Simulation summary

| Formula | Space group | Case | Theory | Remark | Result | expt. |
|---|---|---|---|---|---|---|
| Ba2FeTaO6(100) slab | #225 | - | r2SCAN+U | - | surface energy σ 1.21 J/m² | - |
| WO3 | #185 | - | HSE06 | - | formation enthalpy -2.11 eV/atom | WO3 (yellow, P21/c): formation enthalpy = -840 kJ/mol (298 K) |
| Cu2Ir13O30 | #6 | - | r2SCAN | the magnetic order is undecided | magnetization M 0.02 μB per atom | - |
| Zr2Co3Al | #212 | H in an interstitial position (H_i) | r2SCAN | - | Eb of one added H atom 0.12 eV; excess volume of the cell with one added H atom over the pristine cell 3.4 Å^3; change in total cell magnetisation on addition of one hydrogen atom 0.44 Bohr magnetons; net moment loss −ΔM on addition of one H atom -0.44 Bohr magnetons | - |